First-principles data

compound & symmetry & theory & surface formation energy calculated within the random-phase approximation (RPA) [J/m²] \\
\hline
α-NaAlO2 & R-3m & RPA on RPBE's orbitals, for r²SCAN's lowest face & 0.85 \\
delafossite platinum cobalt oxide & - & RPA on RPBE's orbitals, for r²SCAN's lowest face & 1.63 \\
BaTl2Sb & #99 & RPA on RPBE's orbitals, for r²SCAN+rVV10's lowest face & 0.46 \\
Ca2ScPt7As3 & #119 & RPA on RPBE's orbitals, for r²SCAN+rVV10's lowest face & 1.22 \\
NbW & #65 & RPA on RPBE's orbitals, for r²SCAN+rVV10's lowest face & 3.17 \\
BaYPd8B2 & #191 & RPA on RPBE's orbitals, for r²SCAN's lowest face & 1.38 \\
β-brass (CuZn) & - & RPA on RPBE's orbitals, for r²SCAN+rVV10's lowest face & 1.47 \\
NiGaGe & #216 & RPA on RPBE's orbitals, for r²SCAN's lowest face & 1.38 \\
Ho2CuS & #63 & RPA on RPBE's orbitals, for r²SCAN's lowest face & 0.91 \\
ScTi3O & #221 & RPA on RPBE's orbitals, for r²SCAN's lowest face & 1.50 \\
HfAu & #129 & RPA on RPBE's orbitals, for r²SCAN's lowest face & 1.77 \\
HfGeAs & #129 & RPA on RPBE's orbitals, for r²SCAN's lowest face & 1.12 \\